Computed values

Formula & Symmetry & System & Functional & Remark & Result \\
\hline
CH3CH2CH2CH3(ads) → CH3CH2CH2CH2(ads) + H(ads) on the Rh(100) surface & - & - & rev-vdW-DF2 & this method missed its lab check & barrier height from the adsorbed reactant to the transition state 0.48 eV; apparent activation energy relative to the gas-phase reactant -0.07 eV \\
aqueous-phase attack of the H2PO4⁻ ion that cleaves the Si–N bond of Si(OH)2F-NHSiH3 (a cluster representing silicon nitride) & - & 1 M etchant, 3 more waters treated explicitly, associative channel & ωB97M-V/SMD//B3LYP-D4 & this method missed its lab check & reactant complex (RC) electronic energy relative to infinitely separated reactants -54.2 kJ mol⁻¹; electronic energy of the first transition state (Si-O bond formation) relative to the separated reactants -50.2 kJ mol⁻¹; electronic energy of the first intermediate (adduct) relative to the separated reactants -62.6 kJ mol⁻¹; second-step (H transfer) transition-state electronic energy relative to the reactants at infinite separation -27.1 kJ mol⁻¹; electronic energy ΔE of intermediate 2 (adduct) referenced to the free reactants -76.6 kJ mol⁻¹; E_elec(TS3, Si–N cleavage) − ΣE_elec(isolated reactants) -57.7 kJ mol⁻¹ \\
nitrogen on the oxygen site near the interface of a-HfO2 on a-InGa3Zn2O8 & - & 5.5 Å from interface 1 in a-HfO2, coordinated by 4 Hf & HISS & one site in one model; a metastable level in HSE06; includes a wider rearrangement of the stack; not converged with the cell's size; the same calculation in HSE06 missed its lab check & trap energy E_T − E_V for the +4/+3 transition, with respect to the a-InGa3Zn2O8 valence band 3.17 eV \\
N_O with added H near the a-HfO2/a-In2O3 interface & - & 2.3 angstroms inside the In2O3 (amorphous) from interface 1 & TASK & one site in one model; shallow levels aren't counted; the passivant doesn't stay bonded at the defect; includes a wider rearrangement of the stack; a more oxidized form may be more stable; its depth differs with its charge & stable charge state q at E_F = E_V (amorphous In2O3) 6 e; q(E_F = E_CBM), a-In2O3 0.00 e \\
the gas-phase dissociation Mg(OH)(dmap)⁺ (rearranged) → Mg(OH)⁺ + dmap & - & dmap: 1-dimethylamino-2-propoxo & ωB97M-V//ωB97X-D3(BJ) & not checked against measurements & 0 K dissociation energy 4.20 eV \\
SiH2(NHtBu)2 adsorbed on Ge(100)-(2×1), with one OH and one H on each dimer, and every OH on the same side of the row & - & 0.39 intact molecules per nm² & r2SCAN+rVV10 & at best metastable, as a reacted form is lower in r2SCAN+rVV10 & O-H(surf)···N hydrogen bond length (shortest, H···N) 1.76 angstrom; largest change in Si-N bond length on adsorption 0.022 angstrom; largest change in C-N bond length on adsorption 0.021 angstrom; largest change in N-H bond length on adsorption 0.011 angstrom \\
rs-CaO (16-f.u. supercell, 2 Ca replaced with Zn) & - & one quasi-random cell, stress-free, space group Fmmm, pseudocubic axes a ≤ b ≤ c & LDA & the same calculation in PBEsol on the r2SCAN+rVV10 structure missed its lab check & ion-clamped dielectric constant in the a direction 4.05; ion-clamped dielectric constant along b 4.05; electronic (ion-clamped) permittivity along c 4.05 \\
amorphous In-Ga-Zn oxide (In:Ga:Zn = 1:3:6) & - & Ga atom (neighbours O at 1.83, 1.83, 1.85 and 1.93 Å; nearest metal Ga at 3.01 Å; 2.48 Å from the defect) at interstitial H (charge +1; as a hydroxyl; nearest metals Ga at 2.4 Å, Ga at 2.5 Å, Zn at 2.8 Å, In at 3.4 Å and Zn at 3.5 Å) & LAK on r2SCAN geometries & such values missed their lab check; a learned potential made the glass & C_Q(⁷¹Ga) 19.2 MHz; electric-field-gradient (EFG) asymmetry η 0.55 \\
Sr4Sn3O10 & P21/c & - & r2SCAN+rVV10 & this method missed its lab check; the Ruddlesden-Popper cell can't hold tilts that may lower it & calculated energy gap 2.99 eV \\
InGaZnO4 & P2/m & Al_Ga-V_Zn associate, ordered cation arrangement, net magnetization 1 μB (q = -1), 0 μB (q = -2) & HISS + one-dimensional multiphonon theory with HSE06 coupling & one charge is never the lowest (negative U); the carrier changes its orbital on the way; from an extrapolated curve; near or past the s-wave limit, so it only shows fast capture; such values missed their lab check badly, and real capture can be far faster & hole-capture cross section of the -2 charge state at 300 K, direct multiphonon process 2.4e-13 cm² \\
amorphous In-Ga-Zn oxide (In:Ga:Zn = 1:4:1) & - & Ga atom (neighbours O at 1.87, 1.89, 1.98 and 2.30 Å; nearest metal Ga at 3.13 Å; 1.72 Å from the defect) with the most spin in its sphere at an O vacancy (charge +1; the missing O was bonded to 2 Ga and 1 Zn; nearest metals Ga at 1.7 Å, Ga at 2.5 Å, Zn at 2.6 Å, Ga at 2.9 Å and Ga at 3.5 Å) & LAK on r2SCAN geometries & a learned potential made the glass; it may ionize in a larger cell; this form is never the stable one in HSE06 & atomic s spin population ρ_s in the PAW sphere 0.173 electrons; p spin population ρ_p inside the atom's PAW sphere 0.100 electrons; n_d↑ − n_d↓ in the atom's PAW sphere -0.001 electrons \\
vapor-phase conversion of BH(CH3)2 and AlH3 into BH2CH3 and AlH2(CH3) by exchange of ligands & - & - & ωB97X-D3(BJ) & - & r(B–C) of the reacting bond in the first reactant 1.57 angstrom; Mayer bond order of the reacting B-C bond in the first reactant 1.17; Hirshfeld charge of B in the first reactant 0.19 e; Al–H interatomic distance for the bond undergoing reaction in the second reactant 1.59 angstrom; Mayer bond order in reactant 2 of the Al–H bond involved in the reaction 0.95; Hirshfeld charge of the aluminum atom in the second reactant 0.49 e \\
hexagonal GaN & - & As_N-Zn_Ga associate, defect charge of +1 & r2SCAN & such values missed their lab check, which had only other elements; the ground state's spin is unsure & Ga 2p BE(defective) − BE(pristine), initial state only, 2-atom mean for the lower-valued of 2 kinds of site at 2.9 Å from the defect centre 0.68 eV; initial-state Ga 2p core-level binding energy shift relative to the pristine crystal for an atom 2.9 Å from the defect center (higher value of 2 inequivalent site types at that distance) 0.72 eV; average change in gallium 2p binding energy from its perfect-crystal value for 3 atoms 3.3 Å from the defect center (initial-state approximation) 0.27 eV; average change in gallium 2p binding energy from its perfect-crystal value for 2 atoms 3.6 Å from the defect center (initial-state approximation) 0.31 eV; average change in gallium 2p binding energy from its perfect-crystal value for 2 atoms 3.8 Å from the defect center (initial-state approximation) 0.42 eV \\
NbN & P-6m2 & Zn migration by the interstitial mechanism & r2SCAN & not checked against measurements & migration energy in the (001) plane 3.30 eV; upper-bound activation energy for migration in three dimensions 4.15 eV; solution energy at the highest saddle point, relative to bulk Zn 11.55 eV \\
alpha-quartz SiO2 & P3_221 & Ga_Si-Zr_Si associate, spin magnetic moments of 2 and 1 μB in charge states +1 and 0, respectively, metastable in charge state +1 & r2SCAN & the same atoms are lower as another defect; one charge would lose its carrier to a band; depends on the cell's size & configuration coordinate displacement ΔQ for the +1/0 transition 0.90 amu^½ Å; maximum atomic displacement between charge states +1 and 0 0.08 angstrom \\
the aqueous cleavage of the Si-O bond of Si(OSiH3)(OH)2-OSiH3 (a cluster model of SiO2) by F⁻ & - & 1 further explicit water, etchant at 1 mol/L, associative path & r2SCAN-D4/SMD//B3LYP-D4 & this method missed its lab check; the change with temperature is unreliable; with so few waters the barrier may be far off & per-bond log10 TST rate (rate in s⁻¹) for 1 M etchant at T = 80 °C 5.8 \\
centrosymmetric orthorhombic (Pbcn) HfO2 with La dopants on 6.25% of the metal sites and dopant-compensating vacancies on 1.56% of the O sites & - & in-plane lattice fixed to the polar phase's (111) plane at +3% biaxial strain, most stable orientation of this phase, one Hf30La2O63 special quasirandom structure & HSE06 on r2SCAN+rVV10 geometries & not checked against measurements & calculated energy gap (counting any defect levels) 5.00 eV \\
AlHMe2 adsorbed on bare monoclinic ZrO2(-111) & - & 0.75 intact molecules per nm² & r2SCAN+rVV10 & not checked against measurements; counts from the monomer, though the vapour can be largely dimers & ΔE_ads (negative means binding) -2.68 eV \\
clean Co(0001) surface & - & surface Co atom (bonded to 9 Co, and to C of the adsorbate; 0.1 Å above the adsorbate-free surface's top heavy atom) beside intact adsorbed W(CO)6, coverage = 1.19/nm2 & PBEsol ΔSCF on r2SCAN+rVV10 geometries & its lab check passed, but had no case like this; its calibration, in a metal, may not carry over; at best metastable, as a reacted form is lower; about the mean of a spin-split line & Co 2p3/2 BE (vs. E_F, one-point calibration to experiment) 778.43 eV \\
Mn at the coherent interface of Ir(111) with Ru(0001) & - & one solute atom per 0.77 nm², matched at 1:1 surface cells, rotated by 0°, Ru strained by 0.5% and 0.5% & RPBE & the same calculation in r2SCAN missed its lab check; an idealized interface, with no sites tried inside the Ru; the conductor would break within itself first & effect of solute on work of separation, per solute atom, Rice-Wang (positive = cohesion-enhancing, negative = embrittling), Ir-side fracture surface carrying the solute -0.29 eV \\
one N2 molecule on free-standing graphene with a divacancy & - & at the maximum of the minimum-energy path through the sheet & HSE06-D3(BJ) on r2SCAN+rVV10 geometries & bonds of the sheet break open; the gas bonds to the opening on its way, and may stay there; the molecule splits and forms again on the way; the molecule can also react with the sheet & m_opp,max within the PAW sphere 0.45 μB; magnitude of the largest atomic moment in its PAW sphere 0.46 μB \\
gas-phase ion-pair formation e⁻ + AsH2(hmds) → AsH2⁻ + hmds⁺ (rearranged) + e⁻ & - & hmds: bis(trimethylsilyl)amido & ωB97M-V//ωB97X-D3(BJ) & not checked against measurements & thermochemical reaction threshold ΔE(0 K) 7.28 eV \\
amorphous In-Ga-Zn-O (In:Ga:Zn = 2:1:3) & - & 13 O atoms (those within 4 Å of the defect) at an O vacancy (charge +2; the missing O was bonded to 2 In and 2 Zn; nearest metals In at 2.4 Å, In at 2.4 Å, Zn at 2.6 Å, Zn at 3.4 Å and Zn at 3.5 Å) & r2SCAN & not checked against measurements; a learned potential made the glass; without the cell's charged background, about 0.2 eV higher per unit of positive charge & mean O 1s ΔBE (initial state, same atoms, defective minus defect-free) 0.22 eV \\
a single Na adatom on Si(111), with one H on each top Si atom & - & - & PBEsol & the same calculation in r2SCAN+rVV10 missed its lab check on barriers & lowest hopping diffusion barrier 0.168 eV \\
the transition state for diffusion of O into the Si/Ti-terminated C54-TiSi2(131) surface & - & axes a < b < c, 1.4 O atoms/nm², between its most stable site up to 2.15 Å deep and that 2.15 to 4.3 Å deep & rev-vdW-DF2 & - & height h of O above the top atoms of the bare surface -1.95 angstrom; nearest-neighbor O–Si distance 1.78 angstrom; nearest-neighbor O–Ti distance 1.98 angstrom; Bader charge on O -1.54 e \\
bond-breaking step that turns adsorbed HfH(NH2)Cl2 into adsorbed Hf(NH2)Cl2 plus hydrogen adatom on Hf/N-terminated HfN(100) & - & - & harmonic transition-state theory on rev-vdW-DF2 & this method missed its lab check on barriers & log10 of the forward rate coefficient in s⁻¹ at 200 °C -2.0; log10 of the forward rate coefficient in s⁻¹ at 300 °C 0.7; log10 of the forward rate coefficient in s⁻¹ at 400 °C 2.7; log10 of the reverse rate constant in s⁻¹ at 300 °C, per site at unit coverages 9.9 \\
aqueous oxidation of the Ge-H bond of GeH2(SiH3)-H (a SiGe cluster model) by peracetic acid with HF & - & extra explicit H2O: 3, etchant: 1 M and preassociated, oxidation: single-step & r2SCAN-D4/SMD//B3LYP-D4 & this method missed its lab check; B3LYP-D4 and ωB97M-V disagree, so the saddle may be misplaced; ωB97M-V's barriers for Ge and SiGe are far above those from measured etch rates & overall free-energy barrier ΔG‡ (25 °C, largest climb from the reactants or any earlier minimum) 68.5 kJ mol⁻¹; decadic logarithm of the Eyring–Polanyi rate per bond in s⁻¹ at 25 °C with the pre-formed etchant complex at 1 mol dm⁻³ 0.8 \\
SiCO glass without hydrogen (carbon content 9 at.%, represented by Si42C10O64) & - & reaction Si-C + CH3OH → Si-OCH3 + H-C of one molecule with one Si-C bond, at one 1.97 Å bond picked for a low product, with the attacked Si bonded to 3 O and 1 C, and the leaving C to 4 Si at angles of 100°, 110° and 111° to the bond, with the molecule beside it, before it reacts & r2SCAN+rVV10 & the glass is a bond-switching model; other bonds change too & distance between the attacked Si and the leaving C 1.96 angstrom; Si–O distance (attacked atom to the molecule's O) 5.78 angstrom; distance between the O of the molecule and the transferred H 0.97 angstrom; C···H distance (leaving atom to transferred atom) 5.61 angstrom \\
zircon-type ZrSiO4 & - & Al_Si-V_O associate, charge 0, spin 1/2, about Cs symmetry, nucleus: O with 1 Al at 1.71 Å and 2 Zr at 2.12 to 2.14 Å, 1.71 Å from the atom with the most spin & DD-PBE0 on HSE06 geometries & the sign means little, as η is near 1 & oxygen-17 quadrupole coupling constant (QCC) -2.33 MHz \\
wurtzite AlN & - & C_N-Ca_Al associate, charge -1, spin 1/2, about C3v symmetry, nucleus: Al with 4 N at 1.87 to 1.89 Å, 4.16 Å from the atom with the most spin, mean of 6 alike & PBEsol on HSE06 geometries & the sign means little, as η is near 1 & ²⁷Al C_Q 1.39 MHz \\
interstitial O atom near the interface of Al2O3 with Al0.25Ga0.75N(0001) & - & 0.5 Å into the Al0.25Ga0.75N from interface 1, the Ga face, (0001), of Al0.25Ga0.75N against Al2O3, bonded to 1 Al + 3 Ga at charge +2, bonded to 1 Al + 2 Ga at charge -2 & HSE06 & one site in one model; the defect moves or rebonds away from this site & net spin moment, q = +1 1 μB; distance from the O atom to its nearest bonded neighbor, Al, in the +1 charge state 1.794 angstrom; q_IAO(O), charge state +1 -0.79 e; largest Hirshfeld-projected spin on any one atom, an N atom, charge state +1 0.53 μB \\
free-standing HfO2 slab (parent phase: polar orthorhombic Pca21, orientation: (101), cation layers: 8) & - & P ∥ c, 1 × (O → 2 F) per face, 36 Å² cell & r2SCAN+rVV10 & not checked against measurements; includes the effect of the field from its faces' net charge; it may have no barrier to the lower form; only metastable & ΔE above the lowest-energy configuration found for the same film 64 meV per cation \\